CaCdGe (P4/nmm, tetragonal)
functional: HSE
bulk modulus B: 51 GPa

Mo<sub>2</sub>Co (I4/mcm, tetragonal)
functional: PET-OMat-S (machine-learned potential)
bulk modulus B: 243 GPa

YGaH<sub>6</sub> (R-3m, rhombohedral), biaxially strained by +2% in the (0001) plane
functional: HISS
lowest ω<sub>opt</sub>(Γ) (< 0 if imaginary): -718.6 cm^-1

CdSn<sub>4</sub>Te<sub>5</sub> (I4/mmm, tetragonal)
functional: HSEsol
calculated VBM–CBM gap: 0.00 eV

Hf<sub>2</sub>N<sub>2</sub>Te (Immm, orthorhombic)
functional: GLLB-SC
directionally averaged hole effective mass (harmonic mean): 0.681 m₀

Fe<sub>3</sub>GaSi<sub>2</sub> (P6/mmm, hexagonal), biaxially strained by -1.6% in the (0001) plane
functional: HSE03
calculated VBM–CBM gap: 0.00 eV

Ba<sub>2</sub>SrAg (P4/mmm, tetragonal)
functional: HSE
calculated VBM–CBM gap: 0.00 eV

CaAu2Si (R-3m)
functional: r²SCAN
remark: doubtful
ρ<sub>ph</sub>(300 K) in the ab plane: 23.73 μΩ·cm
e-ph resistivity at 300 K (I ∥ c): 230.4 μΩ·cm
e-ph coupling constant: 1.233
electron mean free path (EMFP) at 300 K: 3.523 nm

MgAg<sub>2</sub>SiTe<sub>4</sub> (I-4, tetragonal)
functional: PET-OMat-S (machine-learned potential)
remark: without LO-TO splitting
top zone-centre optical mode: 327 cm^-1

BaVPO<sub>6</sub> (P312, trigonal), with the lattice vectors of BaVAsO<sub>6</sub>
functional: r²SCAN+D3(BJ)
lowest ω<sub>opt</sub>(Γ) (< 0 if imaginary): -138.9 cm^-1
direction-averaged optical dielectric constant: 4.345
isotropically averaged refractive index n(λ → ∞): 2.084

SrMgCuGa (R3m)
functional: r²SCAN
ΔH<sub>f</sub>: -0.21 eV/atom

Cu<sub>2</sub>CrS<sub>4</sub> (P-42m, tetragonal), biaxially strained by -2% in the (001) plane
functional: r²SCAN+rVV10
remark: without LO-TO splitting
top zone-centre optical mode: 489 cm^-1